BaMgSi (space group Pnma) by r²SCAN => θ_D^el 267.8 K
KGeP (space group R3m) by SG4 => θ_D^el 328.4 K
Rb2CaClI3 (space group Immm) by PBEsol => θ_D^el 121.8 K
PbZnSSe (space group P3m1) by PBEsol => θ_D^el 214.1 K
Na2CaSnSTe3 (space group Cm) by PBEsol => θ_D^el 102.1 K
ordered MgSe0.6Te0.4 (space group R3m) by PBEsol => θ_D^el 213.0 K
Rb2NaLiS2 (space group P-4m2) by PBEsol => θ_D^el 244.3 K
InGaAl3Sb5 (space group Imm2) by PET-MAD-S 1.6 (machine-learned potential) => θ_D^el 243.3 K
Zr2S (space group P-3m1) by PBEsol => θ_D^el 341.4 K
InGaAlP3 (space group C2221) by PET-OMAD-S+D3(BJ) (machine-learned potential) => θ_D^el 365.9 K
Li2BaSe2 (space group P-3m1) by PBEsol => θ_D^el 267.4 K
Mg2GaPN4 (space group Pmn21) by PBEsol => θ_D^el 688.7 K
Ag2SiSe3 (space group Cmc21) by PET-OMat-S (machine-learned potential) => θ_D^el 185.0 K
calcium dihydride (space group Fm-3m) by PBEsol => θ_D^el 597.3 K
Mg2Hf2GeO8 (space group C2) by PBEsol => θ_D^el 375.8 K
Ag3CuNi2Sn2 (space group Amm2) by PBEsol => θ_D^el 256.1 K
lanthanum sesquioxide (space group R-3c) by PET-OMAD-S (machine-learned potential) => θ_D^el 260.1 K [lab value: La2O3 (P-3m1): Debye temperature = 433 K]
ordered Sn0.5Si0.5O2 (space group P2/c) by PBEsol => θ_D^el 703.5 K
Ca2OS (space group R-3m) by PBEsol => θ_D^el 512.9 K
KAgCdS2 (space group P2/c) by PET-MAD-S 1.6+D3(BJ) (machine-learned potential) => θ_D^el 172.5 K
LaGaSe2 (space group P21) by HISS+SOC => θ_D^el 276.3 K
Y4ScAlN6 (space group C2/m) by PET-OMat-S+D3(BJ) (machine-learned potential) => θ_D^el 633.0 K
ordered Mg0.25Cd0.25Zn0.5 (space group I-4m2) by PBEsol => θ_D^el 169.7 K
K2LiAs (space group R3m) by optB88-vdW (remark: doubtful: it relaxed to a cell whose proportions differ from the given one's by over 8%) => θ_D^el 232.0 K
Zr3NbCN3 (space group Amm2) by PBEsol => θ_D^el 697.0 K
yttrium hypocarbide electride by r²SCAN => θ_D^el 305.6 K
Sn5Te (space group C2/m) by PBEsol => θ_D^el 177.0 K
Hf2PdTe6 (space group R-3) by PET-OMAD-S (machine-learned potential) => θ_D^el 131.5 K
PbCd5Se6 (space group R3) by PBEsol => θ_D^el 136.1 K
LiHf2N3 (space group P-3m1) by PBEsol => θ_D^el 451.4 K
Mg3Cd2ZnTe6 (space group P-4m2) by PBEsol => θ_D^el 177.0 K
TiCu2Sb (space group P4/mmm) by HISS => θ_D^el 377.0 K